DFT results

formula & symmetry & system & functional & out-of-plane strain normal to (0001) [%] \\
\hline
ZnSnO3 & R3c & +1% biaxial strain in the (0001) plane & PBE & -0.894 \\
AlTi6SiC4 & P-6m2 & +2% biaxial strain parallel to (0001) & r2SCAN & -0.983 \\